Simulation summary

hexagonal Au2 Ba1 Ga2 Hf1(112̄0) surface (space group P6̄m2), 6.7 Å thick / HSE06 / work function: 3.26 eV
monoclinic Hf1 Se8 Ta2 Ti1 (space group Cm), 2D slab, 2-layer stack / LDA / work function: 5.27 eV
tetragonal nickel monoboride(110) surface (space group I4₁/amd), 5.2 Å thick / r2SCAN / work function: 5.35 eV
thorium monoantimonide, (110) slab, approximately 11 Å thick / HISS / work function: 3.59 eV
monoclinic Cu3 P2 Y1(001) surface (space group C2/m), 6.3 Å thick / PBEsol / work function: 2.59 eV
orthorhombic Cu2 In1 Sn1(100) surface (space group Pmmn), 4.1 Å thick / LDA / work function: 4.44 eV
tetragonal Ge3 Ti4 W1(101) surface (space group I4/mcm), 9.0 Å thick / PBEsol / work function: 3.99 eV
V2MoS6 (space group C2/m), sheet, 2 layers / r2SCAN+D3(BJ) / work function: 5.81 eV
hexagonal La1 Si1 Zn1(112̄0) surface (space group P6̄m2), 10.4 Å thick / AM05 / work function: 2.95 eV
HfSi2, (0001) film, about 11 Å thick, with Zr for the outermost Hf / r2SCAN / work function: 3.38 eV
Cu8Sn (space group I4/mmm), (001) surface, 7.4 Å film / WC (remark: doubtful: the k-mesh, or the interpolation on it, may be too coarse) / work function: 4.41 eV
Ag4 Ca5 Zn1, (101) slab, film thickness ~7 Å, {510}-oriented with respect to the parent cubic axes, Li in place of the outermost Ag / HSE06 / work function: 2.81 eV